{"formula": "Sc6In4AlGa", "sg": "I4/mmm, No. 139", "xc": "rMS-RPBEl", "formation enthalpy [eV/atom]": -0.50}
{"formula": "BiInF4", "sg": "C2/c, No. 15", "xc": "rMS-RPBEl", "remark": "doubtful: it includes the strain energy of another functional's geometry", "formation enthalpy [eV/atom]": -1.91}